DFT results

Calculations on an O atom (bonded to 2 In, 1 Ga and 1 Zn; 3.52 Å from the defect) at an O vacancy (charge +2; the missing O was bonded to 2 In and 1 Zn; nearest metals Zn at 2.0 Å, In at 2.1 Å, In at 2.3 Å, Zn at 2.7 Å and Zn at 3.1 Å) in amorphous InGaZnO4 with r²SCAN (remark: not checked against measurements; a learned potential made the glass; without the cell's charged background, about 0.2 eV higher per unit of positive charge; with the core hole its sign may differ) yield an O 1s BE shift (initial state only) vs. mean O BE of the defect-free film of 0.26 eV and an initial-state ΔBE(O 1s) vs. the same atom without the defect of 0.14 eV.